Simulation summary

With HSE12s, we obtain for a neutral silicon-on-tellurium antisite defect (SiTe) (site 2 of 2) in monoclinic Y$_{6}$SiTe$_{3}$S$_{2}$ (C2/m, No. 12) (36-atom host supercell) a near-Fermi-level density of states (DOS, window half-width ≈ 0.4 eV) of 0.318 states/eV per atom.

With r²SCAN+D3(BJ), we obtain for rhombohedral AlScCl$_{6}$ (R3, No. 146) a crystal density of 2.487 g cm⁻³, an average nearest-neighbor distance ⟨d$_{NN}$⟩ of 2.346 Å, a lattice constant a of 6.150 Å, a c of 17.41 Å, an average distance between Sc and its 6 nearest neighbours of 2.485 Å and an average distance between Al and its 6 nearest neighbours of 2.326 Å.

With r2SCAN meta-GGA, we obtain for a neutral gallium-site vacancy (VGa) (site 1 of 4) in monoclinic Ga$_{4}$InAsSb$_{4}$ (Cm, No. 8) (30-atom host supercell) a mean radial displacement of the defect's first coordination shell (positive outward) of -0.297 Å and a maximum host-atom displacement of 0.405 Å.

Calculations on a (010)-oriented surface of orthorhombic IrV$_{5}$ (Cmmm, No. 65) (d$_{slab}$ = 6.2 Å) with r²SCAN+SOC yield a work function φ of 4.77 eV.

Calculations on a neutral copper-site vacancy (VCu) (7-fold site) in trigonal CuMgAs (P3m1, No. 156) (supercell size: 54 atoms, reference: pure elements) with HSE06 hybrid DFT (remark: doubtful: it includes the strain energy of another functional's geometry) yield a formation enthalpy of -0.33 eV.

With PBEsol+U, we obtain for Zn3AsPO8 (P1) an average high-frequency dielectric constant of 3.465 and a directionally averaged long-wavelength refractive index of 1.861.

With AM05, we obtain for a (11-20)-oriented surface of rhombohedral CoFeLa$_{2}$O$_{6}$ (R-3, No. 148) (d$_{slab}$ = 8.2 Å) a computed band-gap energy of 0.00 eV.

Calculations on a (010)-oriented surface of monoclinic Ba$_{2}$CN$_{2}$Br$_{2}$ (C2/m, No. 12) (d$_{slab}$ = 9.2 Å) with HSE06 hybrid DFT yield an average nearest-neighbor distance ⟨d$_{NN}$⟩ of 2.208 Å, an extent of the slab's atomic coordinates along the surface normal of 7.515 Å and a shortest nearest-neighbor distance of 1.226 Å.

Calculations on monoclinic Al$_{3}$BNAs$_{2}$P (Cm, No. 8) with PET-OMat-S (machine-learned potential) yield an atomic volume of 16.9 Å³/atom.

With DFT (PBEsol), we obtain for Ni5Zn2As (I4/mmm) a formation energy from the elements of -0.22 eV/atom.

Calculations on a (001)-oriented surface of alpha-FeSi$_{2}$ (d$_{slab}$ = 5.1 Å) with r2SCAN meta-GGA yield an average nearest-neighbor distance ⟨d$_{NN}$⟩ of 2.386 Å, an extent of the slab's atomic coordinates along the surface normal of 2.901 Å and a shortest nearest-neighbor distance of 2.386 Å.

With DFT (PBEsol), we obtain for a (11-20) film of GaVO$_{2}$ (about 8 Å thick, orientation given in the ordered crystal's axes, with indium in place of the outermost gallium) a work function φ of 3.82 eV.